Simulation summary

## ordered AlSb0.5As0.5 in P-4m2, no. 115, selenium incorporated on the antimony sublattice, an ordered alloy, with the pure elements as reservoirs
rev-vdW-DF2 with HSE06 band edges results
remark: not checked against measurements
formation energy for E_F in the middle of the band gap: -1.12 eV
defect charge state q (E_F at midgap): 1 e

## ordered Mg0.125Zn0.875Se in F-43m, no. 216, germanium incorporated on the selenium sublattice, an ordered alloy, on the 16e site with 4 Zn neighbours at a mean 2.47 Å, with the pure elements as reservoirs
r2SCAN with HSE06 band edges results
remark: not checked against measurements
formation energy for E_F in the middle of the band gap: 3.99 eV
defect charge state q (E_F at midgap): 0.00 e

## ordered In0.25Al0.75P in P-43m, no. 215, germanium incorporated on the indium sublattice, an ordered alloy, with the pure elements as reservoirs
HSE06 results
remark: not checked against measurements
formation energy for E_F in the middle of the band gap: 0.59 eV
defect charge state q (E_F at midgap): 1 e
defect formation energy ΔH_D,q (q = +1, E_F = E_V): -0.61 eV
defect formation energy ΔH_D,q (q = 0, E_F = E_V): 1.53 eV

## BN (boron nitride) in F-43m, no. 216, platinum incorporated on the boron sublattice, with the pure elements as reservoirs
r2SCAN with HSE06 band edges results
remark: not converged with the cell's size; not checked against measurements
formation energy for E_F in the middle of the band gap: 13.32 eV
defect charge state q (E_F at midgap): 0.00 e